{"formula": "amorphous Si3N4 bearing 4.3 fluorine atoms and 4.3 NH groups per square nanometer", "case": "MoF6 adsorbed, supercell area of 1.16 nm²", "xc": "r²SCAN+rVV10", "remark": "one patch of a glass that a learned potential made; the slab has a lower form", "change in the cell's dipole moment on adsorption (positive if its positive end points outward) [e Å]": -0.30, "zero-point correction to the adsorption energy [eV]": 0.05, "harmonic entropy of adsorption (250 °C, 1 bar) [J/(mol K)]": -186}